C12H21NO2 [Cc] / r2SCAN+rVV10 / electron density of states mass: 2.9 m_e / effective density of conduction states at 300 K: 1.3e+20 per cm³ / distance to the next conduction band: 0.13 eV / hole mass: 8.6 m_e / hole density of states mass: 10 m_e / effective density of valence states at 300 K: 8e+20 per cm³